Simulation summary

PBEsol + Landauer transport run on N impurity at the fcc Ir Σ9 (114)[1-10] symmetric tilt GB, interstitial, 3.19 solute atoms per nm² (remark: the same calculation in r2SCAN missed its lab check on pure metals' clean boundaries; a lower structure may exist; may not be converged) finished: solute contribution to the specific grain boundary resistance = 0.057 fΩ m², Sharvin-corrected specific resistance = 0.600 fΩ m², mean probability of electron backscattering at the interface = 55.3 %, G/A (Landauer) = 0.9227 ×10¹⁵ S/m²
r²SCAN + Landauer transport run on Ta at the Σ5 (310)[001] symmetric tilt grain boundary in bcc W, substituting for W, 1.26 solute atoms per nm² (remark: this method missed its lab check on pure metals' clean boundaries; may not be converged) finished: solute contribution to the specific grain boundary resistance = 0.050 fΩ m², Sharvin-corrected specific resistance = 1.19 fΩ m², mean probability of electron backscattering at the interface = 50.8 %, G/A (Landauer) = 0.4278 ×10¹⁵ S/m²